DFT results

According to r²SCAN, niobium at the vanadium position in CrV₂B₆ [#191] (substitution level 1/12) has a substitution energy of 0.38 eV. According to AM05, Mn substituting for Rh in Ru2RhAl3 [P4/mmm] (1 in 4) (remark: doubtful: it includes the strain energy of another functional's geometry) has a substitution energy of 1.90 eV. According to r2SCAN+SOC, zirconium at the scandium position in Co₃Hf₂Sc₂ [#166] (substitution level 1/8) has a substitution energy of 0.19 eV. At the PBEsol level, vanadium at the molybdenum position in MoTa₅ [#164] (substitution level 1/6) shows a substitution energy of 0.54 eV. At the r2SCAN+rVV10+SOC level, tungsten at the arsenic position in TaAs [#109] (substitution level 1/18) (remark: doubtful: it includes the strain energy of another functional's geometry) shows a substitution energy of 4.62 eV. At the HSE06 level, Mg substituting for Na (site 3 of 3) in Na3InCl6 [R3] (1 in 9) shows a substitution energy of 0.61 eV. According to r²SCAN, lithium at the silver position (site 1 of 2) in SnGaAg₂Se₄ [#82] (substitution level 1/10) has a substitution energy of -2.01 eV. At the PBEsol level, tin at the aluminum position (site 1 of 2) in ZrHf₂Al₄C₆ [#166] (substitution level 1/16) shows a substitution energy of 1.95 eV. At the SevenNet-l3i5 (machine-learned potential) level, nitrogen at the oxygen position (site 1 of 3) in Ga₂CdO₄ [#40] (substitution level 1/24) shows a substitution energy of 4.21 eV. According to PET-OMat-S (machine-learned potential), gallium at the aluminum position (next to 9 Al and 3 Zn) in Al₆Zn₂Ag₃ [#166] (substitution level 1/24) has a substitution energy of 0.11 eV. According to PBEsol, platinum at the tantalum position in wolframite TaInO₄ (substitution level 1/4) has a substitution energy of 9.54 eV. According to MACE-MPA-0 (machine-learned potential), hydrogen at the oxygen position (site 3 of 7) in Ti₂Al₂GeO₉ [#12] (substitution level 1/18) has a substitution energy of 2.35 eV. According to r²SCAN, arsenic at the sulfur position (site 1 of 5) in Zn₆HgS₅Se₂ [#8] (substitution level 1/15) has a substitution energy of 2.47 eV. According to PET-MAD-S 1.6 (machine-learned potential), strontium at the potassium position (8-fold site) in ZnK₃F₆ [#87] (substitution level 1/9) has a substitution energy of -5.56 eV. According to r²SCAN, tellurium at the bromine position in MnFrBr₃ [#194] (substitution level 1/18) (remark: not the ground state) has a substitution energy of 2.57 eV. According to vdW-DF3-opt2, calcium at the strontium position in B1 SrO (substitution level 1/16) has a substitution energy of -0.25 eV. At the SevenNet-l3i5 (machine-learned potential) level, boron at the nitrogen position (site 4 of 5) in Zr₆HfC₂N₅ [#44] (substitution level 1/10) shows a substitution energy of 2.17 eV. According to HSE06, iridium at the magnesium position in wurtzite-derived Mg₂PN₃ (substitution level 1/12) has a substitution energy of 5.22 eV. At the vdW-DF-cx level, mercury at the silver position (site 2 of 4) in VAgO₃ [#1] (substitution level 1/8) (remark: doubtful: it includes the strain energy of another functional's geometry) shows a substitution energy of -0.05 eV. At the PBEsol level, nickel at the copper position in Sn₃CuAu₄ [#187] (substitution level 1/4) shows a substitution energy of 0.51 eV. According to MACE-MPA-0 (machine-learned potential), Ni substituting for Fe in L10 FePt [P4/mmm] (1 in 16) has a substitution energy of 0.11 eV. At the PBEsol level, Hf substituting for Nb in Nb2Zn3Ga [R-3m] (1 in 8) shows a substitution energy of -0.23 eV. According to r²SCAN, platinum at the gold position (14-fold site) in Au₈Ni₄Ca [#12] (substitution level 1/16) has a substitution energy of 0.03 eV. According to SevenNet-l3i5+D3(BJ) (machine-learned potential), indium at the tin position (site 2 of 4) in Sn₄GeS₄Se₆ [#156] (substitution level 1/12) has a substitution energy of 0.16 eV.